Calculated properties

r²SCAN run on CaLaGe3 (space group Cmcm) finished: net spin moment = 0.0 μB/atom
r²SCAN run on HfNF (011) (space group Fddd), another cut (remark: may be polar) finished: surface energy per unit area = 1.3 J/m²
VASP (PBE) run on NV⁻ in 3C-SiC with back Ge at (−2, +2, 0)% strain finished: spin-Hamiltonian parameter D = 1657 MHz, rhombic fine-structure parameter E = 137 MHz
r²SCAN run on MgF2 (space group P-31m) finished: ΔE_f = -3.8 eV atom⁻¹; vs experimental value: MgF2 (P42/mnm): formation enthalpy = -1093.7 kJ/mol (298 K)
r²SCAN run on Si: silicon with 3 B, 1 N and 1 H added, and 3 Si removed, in charge state −2, structure 94d7e6 finished: net change in energy since the start = -1.69 eV
r²SCAN run on CaSbAsO6 (space group P312) finished: ρ = 4.94 g cm⁻³, energy above the lowest-energy combination of other phases = 18 meV atom⁻¹, E_coh per atom = 4.71 eV atom⁻¹
effective-mass theory with HSE06 parameters and dopant level run on Si:Al ([Al] = 2×10¹³ cm⁻³, strain ε = +0.4%) (remark: the next with an even envelope) finished: next-level splitting = 29.3 meV
GGA-PBEsol run on TlGaF6 (space group R-3) finished: ΔE_f = -2.2 eV atom⁻¹
r²SCAN run on cubic Lu2Ge2O7 finished: hydrogenic donor binding energy = 17.36 meV, donor Bohr radius = 22.5 Å, static dielectric constant for point-charge screening = 18.4
r²SCAN run on TlZr2BBr2 (space group P-3m1) finished: V/N = 23 A^3/atom
r²SCAN run on half-Heusler LaPdBi (110) finished: surface energy per unit area = 1.0 J/m²
r²SCAN run on ThRhSn (space group P-62m) finished: ΔE_f = -1.0 eV atom⁻¹
r²SCAN run on WMnB (space group Pnma), (001) surface finished: workfunction = 4.1 eV
r2SCAN+rVV10 run on CsCaPO4 (space group P31c) finished: ΔE_f = -2.8 eV atom⁻¹
a learned potential, on slabs that it relaxed and DFT didn't run on Eu3O4Br (space group P4/mmm) finished: average surface energy of the equilibrium crystal shape from slabs relaxed with a machine-learned potential rather than DFT = 0.62 J/m², area fraction of the dominant facet family in the Wulff shape (MLIP-relaxed slabs, no DFT relaxation) = 49 %, flatness of the Wulff polyhedron based on surface slabs relaxed only with a machine-learned force field = 2.42, equilibrium crystal shape (ECS) elongation from MLFF-relaxed slabs without DFT relaxation = 1, equilibrium morphology sphericity (slabs optimised by ML potential, not by DFT) = 0.81
r²SCAN run on Rb4Zr6SbTe11 (101) (space group Pm) finished: surface energy per unit area = 0.3 J/m²